According to DFT-PBEsol, the (010) face of Sr5SnSe6 (space group C2/m, monoclinic) (19.6 Å thick film) has a surface energy γ of 0.73 J m⁻².

At the DFT-r2SCAN level, the (001) face of YWN3 (space group C2/c, monoclinic) (5.8 Å thick film) shows a surface energy γ of 1.46 J m⁻².

At the HISS level, the (010) face of Na5InO4 (space group Pmmn, orthorhombic) (15.2 Å thick film) shows an EA of 1.55 eV.

According to optB88-vdW, In3Ga4PAs6 (space group Cm) has a calculated electronic gap between occupied and empty levels of 0.000 eV.

At the DFT-r2SCAN level, substitutional gallium on the aluminum site in ScAl2Si (space group P4/mmm, tetragonal) (1 out of 16) shows a substitutional energy of -0.09 eV.

According to vdW-DF-cx, Te substituting for Se (site 1 of 3) in Si2SSe3 (space group Cm) (1 in 24) has a calculated largest E_g near the Fermi energy of 2.052 eV and a calculated electronic gap between occupied and empty levels of 2.052 eV.

According to DFT-PBEsol, Fe2Sn3Pb (space group Fmm2) (remark: doubtful) has a FeSn2–FePb2 mixing energy (I4/mcm endmembers as reference) of 25.28 meV per atom.

According to LDA (VWN), the (110) face of Y3Cu (space group P4/mmm, tetragonal) (12.2 Å thick film) (remark: doubtful: it includes the strain energy of another functional's geometry) has a surface energy γ of 1.09 J m⁻².

At the DFT-PBEsol level, V2MnPd8 (space group C2/m, monoclinic) (remark: doubtful; without LO-TO splitting) shows an ω_max(Γ) of 238 1/cm.

At the HSE12s level, the (001) face of Pd6Au2Ag (space group C2/m, monoclinic) (7.9 Å thick film) shows a work function Φ of 4.81 eV.

At the DFT-r2SCAN level, Pd13Ni2 (space group P-1, triclinic) shows an a-axis length of 4.742 angstrom, a lattice parameter b of 6.705 angstrom and a length of lattice vector c of 7.262 angstrom.

According to AFQMC, LiAlSe2 (space group P-4m2) has a cohesive energy of the solid of 3.878 eV/atom.

According to EAM (force field), Ti3AlCu12 (space group Fmm2, orthorhombic) has a bulk modulus K of 78 GPa.

According to DFT-r2SCAN, the (110) face of Ti4CuGa5 (space group P4/m, tetragonal) (17.5 Å thick film) has a surface energy γ of 2.12 J m⁻².

According to DFT-r2SCAN, the (100) face of Cs2NbCl4I2 (space group I4/mmm, tetragonal) (11.6 Å thick film) has a surface energy γ of 0.10 J m⁻².

According to r2SCAN+D3(BJ)-ATM, a neutral lutetium vacancy defect in LuAl3C3 (space group P63/mmc, hexagonal) (56-atom supercell, referenced to the pure elements) (remark: doubtful) has a defect formation enthalpy ΔH_f of 6.79 eV.

According to SevenNet-l3i5 (machine-learned potential), substitutional carbon on the nitrogen site in Ti5Ge3N (space group P63/mcm, hexagonal) (1 out of 4) has a substitutional energy of 1.77 eV.

At the r2SCAN+D3(BJ) level, Nb substituting for Hf (12-fold site) in Hf6GeAs2 (space group P31m) (1 in 18) shows a substitutional energy of 0.47 eV.

According to DFT-PBEsol, a neutral Sc vacancy (12-fold site) in Sc4O (space group Pm-3m) (35-atom cell) has a D(E) averaged from about 0.4 eV below to about 0.4 eV above E_F of 1.310 states/eV per atom.

According to DFT-r2SCAN, the (100) face of Ca2CuF8 (space group C2/m, monoclinic) (8.9 Å thick film) has a mean nearest-neighbour distance of 1.964 angstrom, a film thickness t from the outermost nuclear positions of 6.861 angstrom and a separation of the closest pair of atoms of 1.742 angstrom.

At the DFT-HSE06 level, the (101) surface of Y3Ni2Zn (space group P4/mmm) (12.9 Å film) shows a D(E) averaged from about 0.2 eV below to about 0.2 eV above E_F of 0.526 states/eV per atom.

At the DFT-r2SCAN level, a (001) film of SrNi2Ga2 (about 9 Å thick (on the ordered crystal's own axes), with Rh for the outermost Ni) (remark: doubtful) shows a D(E) averaged from about 0.2 eV below to about 0.2 eV above E_F of 0.597 states/eV per atom.

According to HISS, CuSn2GaO4 (space group C2/m, monoclinic) has a calculated band gap E_g of 2.17 eV.

According to DFT-r2SCAN, V substituting for Ru in CsCl-type RuSi (space group Pm-3m) (1 in 16) has a D(E) averaged from about 0.4 eV below to about 0.4 eV above E_F of 0.314 states/eV per atom.

At the rMS-RPBEl level, Mo substituting for W in Sc2WRh9 (space group P4/mmm) (1 in 4) shows a D(E) averaged from about 0.4 eV below to about 0.4 eV above E_F of 0.814 states/eV per atom.

According to DFT-r2SCAN, MnAu8Cu2 (space group C2/m, monoclinic) has an E_form of -0.10 eV/atom.

According to DFT (LDA), substitutional bismuth on the tin site (next to 1 S and 5 Se) in VSnS2Se2 (space group Pm, monoclinic) (25% Bi-doped) has a D(E) averaged from about 0.4 eV below to about 0.4 eV above E_F of 0.554 states/eV per atom, a spin polarization near the Fermi level of 1.96 %, a total spin magnetic moment of the cell of 0.117 μ_B and a largest local magnetic moment (spin contribution) of 0.090 μ_B.

At the DFT (LDA) level, the (11-20) face of HgSnS (space group P3m1, trigonal) (3.9 Å thick film) shows an E_vac − E_VBM of 5.32 eV.

According to DFT-PBEsol, a neutral carbon interstitial defect in AuSn3Te4 (space group R3m, rhombohedral) (32-atom supercell, referenced to the pure elements) has a defect formation enthalpy ΔH_f of 3.85 eV.

According to r2SCAN+rVV10, substitutional zirconium on the titanium site in cubic TiF3 (1 out of 8) (remark: doubtful: the run may have ended in a false, metastable or unconverged electronic or spin state) has a D(E) averaged from about 0.4 eV below to about 0.4 eV above E_F of 0.487 states/eV per atom and a spin polarization near the Fermi level of 99.92 %.

At the DFT-r2SCAN level, a neutral tellurium vacancy defect (site 1 of 6) in Sc2Te3 (space group P-1, triclinic) (supercell size: 40 atoms) shows a mean outward NN displacement Δr around the defect of 0.175 angstrom and a maximum atomic displacement in the host lattice of 0.255 angstrom.

As measured, undoped PbSnS2 (Pnma) has an optical gap of 1.05 eV. At the DFT (LDA) level, substitutional bromine on the sulfur site (6-fold site) in PbSnS2 (space group R3m, rhombohedral) (1 out of 14) shows a calculated largest E_g near the Fermi energy of 0.331 eV and a calculated electronic gap between occupied and empty levels of 0.000 eV.